| Crystal | Space group | Method | Remark | Result |
|---|---|---|---|---|
| Ni₃Si | Pm3̄m | r²SCAN | not checked against measurements | electron-phonon coupling constant λ 0.121; transport electron-phonon coupling constant λ_tr 0.145; logarithmic average phonon energy ω_log 18.5 meV |
| LuSi | Cmcm | GGA-PBEsol | not checked against measurements | electron-phonon coupling constant λ 0.255; transport electron-phonon coupling constant λ_tr (along a) 0.275; transport electron-phonon coupling constant λ_tr (along b) 0.261; transport electron-phonon coupling constant λ_tr (along c) 0.308; logarithmic average phonon energy ω_log 19.1 meV |
| Ni2TaAl | Fm-3m | RPBE | not checked against measurements; the lattice has imaginary phonons at 295 K in one or more functionals | electron-phonon coupling constant λ 0.797; transport electron-phonon coupling constant λ_tr 0.887; logarithmic average phonon energy ω_log 8.06 meV |
| beta-brass (ZnCu) | Pm3̄m | RPBE | not checked against measurements | electron-phonon coupling constant λ 0.358; transport electron-phonon coupling constant λ_tr 0.392; logarithmic average phonon energy ω_log 10.2 meV |
| C49 HfSi₂ | Cmcm | RPBE | not checked against measurements | electron-phonon coupling constant λ 0.261; transport electron-phonon coupling constant λ_tr (along a) 0.261; transport electron-phonon coupling constant λ_tr (along b) 0.261; transport electron-phonon coupling constant λ_tr (along c) 0.254; logarithmic average phonon energy ω_log 22.4 meV |
| LaPd | Cmcm | GGA-PBEsol | not checked against measurements | electron-phonon coupling constant λ 0.405; transport electron-phonon coupling constant λ_tr (along a) 0.406; transport electron-phonon coupling constant λ_tr (along b) 0.393; transport electron-phonon coupling constant λ_tr (along c) 0.393; logarithmic average phonon energy ω_log 8.28 meV |
| Pd₂Ta | Immm | GGA-PBEsol | not checked against measurements | electron-phonon coupling constant λ 0.419; transport electron-phonon coupling constant λ_tr (along a) 0.513; transport electron-phonon coupling constant λ_tr (along b) 0.369; transport electron-phonon coupling constant λ_tr (along c) 0.374; logarithmic average phonon energy ω_log 12.9 meV |
| Cu2HfIn | Fm-3m | r²SCAN | not checked against measurements | electron-phonon coupling constant λ 0.301; transport electron-phonon coupling constant λ_tr 0.350; logarithmic average phonon energy ω_log 11.7 meV |
| Cu2ScAl | Fm-3m | r²SCAN | not checked against measurements | electron-phonon coupling constant λ 0.304; transport electron-phonon coupling constant λ_tr 0.317; logarithmic average phonon energy ω_log 15.2 meV |
| Al₃Ru₂ | I4/mmm | r²SCAN | not checked against measurements | electron-phonon coupling constant λ 0.165; transport electron-phonon coupling constant λ_tr (along a) 0.156; transport electron-phonon coupling constant λ_tr (along c) 0.187; logarithmic average phonon energy ω_log 24.6 meV |
| β-MoB | - | RPBE | not checked against measurements | electron-phonon coupling constant λ 0.581; transport electron-phonon coupling constant λ_tr (along a) 0.613; transport electron-phonon coupling constant λ_tr (along b) 0.576; transport electron-phonon coupling constant λ_tr (along c) 0.629; logarithmic average phonon energy ω_log 28.5 meV |
| Heusler InNi₂Mg | - | r2SCAN + SOC | not checked against measurements | electron-phonon coupling constant λ 0.255; transport electron-phonon coupling constant λ_tr 0.279; logarithmic average phonon energy ω_log 11.9 meV |